First-principles data

* polar Pca2₁ Hf₀.₅Zr₀.₅O₂ containing Mg on 6.25% of cation sites together with compensating O-site vacancies on 3.12% of O sites, -2% biaxial strain relative to the polar phase's (111) plane, lowest-energy orientation for this phase, one Hf₁₅Zr₁₅Mg₂O₆₂ SQS cell: r2SCAN+rVV10 (remark: not checked against measurements) energy referenced to the polar Pca21 film 0.0 meV per formula unit